First-principles data

| formula | case | theory | remark | lowest zone-center optical phonon (44-atom cell, no LO-TO splitting) [cm-1] | highest zone-center optical phonon (44-atom cell, no LO-TO splitting) [cm-1] |
|---|---|---|---|---|---|
| RP-phase Sr5Ti4O13 co-doped with 1 La and 1 Na at the Sr site per 2 f.u. | relaxed to zero stress, lowest-energy configuration sampled, SG P1 | PBEsol | not checked against measurements; its symmetry isn't settled | 20 | 820 |